Computed values

half-Heusler ZrNiGe (F-43m), (110) surface, 8.2 Å film by GGA-PBEsol -> surface energy per unit area 2.32 J/m2
La2PTe (No. 160), neutral Te_{i}, cell size N_atoms = 28 by r2SCAN+rVV10 -> DOS within ~0.4 eV of E_F 0.419 states/eV per atom
Zr-Ti-Zn compound ZrTi3Zn8 (No. 156), neutral V_{Ti} (next to 3 Ti, 12 Zn and 1 Zr), relative to the pure elements, supercell of 36 atoms by HSE06 hybrid DFT (remark: doubtful: it includes the strain energy of another functional's geometry) -> defect formation enthalpy ΔH_f 2.69 eV
Sc-Rh-Zn compound Sc3Rh4Zn (No. 166) by PET-OMat-S (machine-learned potential) -> V/N 16.0 Å3/atom
yttrium niobate (No. 141) by r2SCAN meta-GGA -> computed E_g 4.58 eV; vs experiment: YNbO4 (C2/c): optical gap 4.4 eV (luminescence excitation spectrum)
rubidium calcium thorium selenide Rb2CaThSe4 (No. 10), Gd_{Th}, 1 out of 4 by GGA-PBEsol -> unit cell dimension a 7.392 Å, cell parameter along the b axis 4.300 Å, lattice parameter c 8.243 Å, mean distance between the dopant and its 6 nearest neighbours 2.893 Å, change in cell volume per atom -0.755 %
MgZrNi2 (Amm2), (010) surface, 8.4 Å film by r2SCAN+rVV10 -> DOS within ~0.2 eV of E_F 0.756 states/eV per atom
V3Cr5 (Im-3m), neutral V-on-Cr antisite (next to 2 Cr and 6 V), 32-atom cell by HSE12 -> DOS within ~0.4 eV of E_F 0.558 states/eV per atom
Mg-La-Cu-Ga compound MgLaCuGa2 (No. 119), (100) surface plane, film thickness 6.4 Å by SG4 (remark: doubtful: it includes the strain energy of another functional's geometry) -> surface energy per unit area 1.29 J/m2
magnesium zinc telluride MgZn2Te3 (No. 20), (110) surface plane, film thickness 17.7 Å by HLE16 -> electron affinity 4.63 eV
silver indium selenide (No. 166), Co_{In}, 1 out of 7 by HISS -> computed maximum gap around the Fermi energy 0.814 eV, computed ε(lowest unoccupied) − ε(highest occupied) 0.814 eV; vs experiment: undoped AgInSe2 (chalcopyrite, I-42d): band gap 1.24 eV (direct)
zirconium titanium germanide Zr2Ti3Ge4 (No. 14), (100) surface plane, film thickness 13.0 Å by HSE06 hybrid DFT -> DOS within ~0.2 eV of E_F 0.511 states/eV per atom
Ta3WS6Se2 (Imm2), neutral Se-on-S antisite (next to 2 Ta and 1 W), 24-atom cell by DFT-LDA -> DOS within ~0.4 eV of E_F 0.532 states/eV per atom
Ti-Mo compound TiMo7 (No. 10), neutral V_{Mo} (site 1 of 4), cell size N_atoms = 32 by HSE06 hybrid DFT -> DOS within ~0.4 eV of E_F 0.547 states/eV per atom
hafnium niobium indium carbide HfNbInC (No. 164), neutral Nb_{i}, relative to the pure elements, supercell of 32 atoms by BEEF-vdW (remark: doubtful: it includes the strain energy of another functional's geometry) -> defect formation enthalpy ΔH_f 5.92 eV
CdSSe5Zn5 (No. 8), neutral V_{Se} (site 2 of 5), cell size N_atoms = 36 by M08-SO (remark: doubtful: the step to a band edge, which was taken from another method's bands, may not hold here) -> computed maximum gap around the Fermi energy 4.329 eV, computed ε(lowest unoccupied) − ε(highest occupied) 4.329 eV
indium gallium phosphide In5Ga3P8 (No. 8), neutral O_{i}, cell size N_atoms = 32 by r2SCAN meta-GGA -> computed maximum gap around the Fermi energy 1.403 eV, computed ε(lowest unoccupied) − ε(highest occupied) 1.403 eV
VNi2Ga (Fm-3m), (110) surface, 4.0 Å film by r2SCAN meta-GGA -> work function φ 4.85 eV
CaAl2Te4 (I422), Sb substituting for Te, 1 in 16 by GGA-PBEsol -> cell spin magnetic moment 0.996 μB, largest atomic spin magnetic moment 0.222 μB
Ti-Rh-Cu-Sn compound TiRhCuSn (No. 216), Hf_{Ti}, 1 out of 8 by GGA-PBEsol -> ΔE_sub -0.13 eV
FeRhPdZn (F-43m), (110) surface, 8.4 Å film by r2SCAN+rVV10 -> surface energy per unit area 2.09 J/m2
Mg-Y-In compound Mg2Y3In (No. 164) by HSE06 hybrid DFT -> DOS within ~0.4 eV of E_F 0.622 states/eV per atom
W-Rh compound WRh (No. 51), (100) surface plane, film thickness 8.8 Å by GGA-PBEsol -> DOS within ~0.2 eV of E_F 0.855 states/eV per atom
iridium germanide Ir3Ge (No. 140), neutral V_{Ge}, Ir-rich limit, 32-atom supercell by MACE-MPA-0 (machine-learned potential) -> defect formation enthalpy ΔH_f 2.13 eV